First-principles data

Q: What does r2SCAN+rVV10 give for the reaction Zn-O + NH3 → Zn-NH2 + H-O of one molecule with one Zn-O bond in amorphous InGaZnO4 (at the bond with the lowest transition state found) (remark: barely checked against measurements; a learned potential made the glass; probably about 0.2 eV too low, to judge by coupled cluster on molecules; the search is unsure in glasses with a metal; the molecule may have easier ways to react; the attacked bond doesn't fully break; a higher saddle may lie on the way; includes the molecule's move from another atom, where it may react more easily)?
A: The activation barrier (from the molecule's lowest state beside the bond) is 0.65 eV.

Q: What does r2SCAN meta-GGA give for a Ga atom (bonded to 5 O; 4.00 Å from the defect) at an O vacancy holding one H (charge -1; as H on metal; the missing O was bonded to 3 Ga; nearest metals Ga at 1.4 Å, Ga at 1.7 Å, Ga at 2.1 Å, Ga at 3.1 Å and Ga at 3.5 Å) in amorphous Ga2O3 (remark: such values missed their lab check; a learned potential made the glass; metals trap two of the electrons)?
A: The quadrupole coupling C_Q of ⁷¹Ga is 16.6 MHz and the field-gradient asymmetry η is 0.56.